Q: What does dielectric-dependent range-separated hybrid r2SCAN give for an adatom of Ru on free-standing monolayer 2H-MoSe2?
A: The most stable charge with Fermi level in mid gap is 0.00 e, the highest stable charge is 1 e and the lowest stable charge is -1 e.

Q: What does r2SCAN+rVV10 give for Hf-site S in free-standing 1T-HfS$_2$ single layer?
A: The most stable charge with Fermi level in mid gap is 0.00 e.

Task: estimate the dielectric-dependent range-separated hybrid r2SCAN result for substitutional Mo at the S site in a freestanding 2H-MoS$_2$ monolayer under a tensile biaxial strain of 4%.
Answer: most stable charge with Fermi level in mid gap 0.00 e, highest stable charge 1 e and lowest stable charge -1 e

Q: What does r2SCAN+rVV10 give for complex of Nb_W and a nearby H adatom in unsupported monolayer 2H-WSe$_2$?
A: The most stable charge with Fermi level in mid gap is 0.00 e.

Q: What does dielectric-dependent range-separated hybrid r2SCAN give for an adatom of Co on free-standing monolayer h-BN?
A: The most stable charge with Fermi level in mid gap is 0.00 e, the highest stable charge is 1 e and the lowest stable charge is -1 e.

Task: estimate the rev-vdW-DF2 result for substitutional defect (NO)_Te in an unsupported 2H-MoTe$_2$ monolayer.
Answer: most stable charge with Fermi level in mid gap 0.00 e